According to r2SCAN meta-GGA, the (010) surface of orthorhombic YFe₆Ga₆ [Immm, #71] (top layer YGa₄, then Ga and, on the other side, top layer Ga, then 6 Fe) has an avg. surface energy γ_s of 1.60 J/m^2 and a mean surface stress (f_xx + f_yy)/2 (tension positive) of 2.0 N/m. According to r2SCAN meta-GGA, the (21-31) surface of rhombohedral Ca₃TaO₆ [R-3, #148] (top layer 2 O, then Ta and, on the other side, top layer O, then O and CaO₂) has an avg. surface energy γ_s of 0.67 J/m^2 and a mean surface stress (f_xx + f_yy)/2 (tension positive) of 0.3 N/m.